Computed values

Cu2SnS3 in #36, (100) facet, d_slab = 5.7 Å / MS1 / computed smallest valence-to-conduction band gap at the same k-point: 1.265 eV
Cs2PtF4Cl2 in #139, (100) facet, d_slab = 10.4 Å / DFT-HSE06 / computed smallest valence-to-conduction band gap at the same k-point: 3.696 eV
CsLaTe2 in #160, (11-20) facet, d_slab = 9.3 Å / DFT-HSE06 / computed smallest valence-to-conduction band gap at the same k-point: 2.506 eV
MgHg3S3Se in #160, (11-20) facet, d_slab = 8.3 Å / DFT-HSE06 / computed smallest valence-to-conduction band gap at the same k-point: 1.896 eV
YWN3 in #40, (100) facet, d_slab = 5.6 Å / GW (G₀W₀@r2SCAN) / computed smallest valence-to-conduction band gap at the same k-point: 3.359 eV
BaMg2S3 in Immm / HSEsol / computed smallest valence-to-conduction band gap at the same k-point: 3.212 eV
Pb4CdTe5 in #12 / DFT-HSE06 / computed smallest valence-to-conduction band gap at the same k-point: 1.181 eV
RbBi2Br7 in #2, (100) facet, d_slab = 14.7 Å / vdW-DF3-opt1 / computed smallest valence-to-conduction band gap at the same k-point: 2.348 eV
InGaNAs in Pmc21, (110) surface, 13.2 Å film / HISS+SOC / computed smallest valence-to-conduction band gap at the same k-point: 1.517 eV
YInSe3 in #156, isolated sheet, 1-layer-thick film / N12-SX / computed smallest valence-to-conduction band gap at the same k-point: 1.212 eV
BaTlAs in #156, (11-20) facet, d_slab = 9.2 Å / DFT-r2SCAN / computed smallest valence-to-conduction band gap at the same k-point: 1.004 eV
SrHOBr in #186, (11-20) facet, d_slab = 6.2 Å / HISS / computed smallest valence-to-conduction band gap at the same k-point: 5.967 eV
Cs2CuAuCl2Br4 in #139, (100) facet, d_slab = 11.2 Å / HSEsol / computed smallest valence-to-conduction band gap at the same k-point: 1.508 eV
Na2PdCl6 in #148 / HSE06+D3 / computed smallest valence-to-conduction band gap at the same k-point: 2.990 eV
MgSnBi2 in #122, (110) facet, d_slab = 11.9 Å / HSEsol / computed smallest valence-to-conduction band gap at the same k-point: 0.731 eV
Na2Li2SrP2 in R-3m, (11-20) surface, 8.8 Å film / SCAN+rVV10 / computed smallest valence-to-conduction band gap at the same k-point: 1.271 eV
La2YIn3Te6 in #12 / DFT-r2SCAN / computed smallest valence-to-conduction band gap at the same k-point: 1.045 eV
GaTaO4 in #12, (100) facet, d_slab = 6.0 Å / DFT-HSE06 / computed smallest valence-to-conduction band gap at the same k-point: 3.269 eV
Cs2Cd2SPo2 in #12, (010) facet, d_slab = 11.8 Å / HISS / computed smallest valence-to-conduction band gap at the same k-point: 2.336 eV
AgZn2GaO4 in #121, (100) facet, d_slab = 12.0 Å / DFT-HSE06 / computed smallest valence-to-conduction band gap at the same k-point: 1.850 eV
Sn4GeSe5 in #79, (110) facet, d_slab = 13.1 Å / HISS / computed smallest valence-to-conduction band gap at the same k-point: 1.046 eV
Pb5SSe4 in I4/m, (001) surface, 12.1 Å film / WC / computed smallest valence-to-conduction band gap at the same k-point: 1.141 eV
Pb2SeO4F2 in #15, (001) facet, d_slab = 8.3 Å / DFT (LDA) / computed smallest valence-to-conduction band gap at the same k-point: 3.347 eV
LaTaO4 in I41/a, (001) surface, 5.7 Å film / DFT-PBEsol / computed smallest valence-to-conduction band gap at the same k-point: 4.368 eV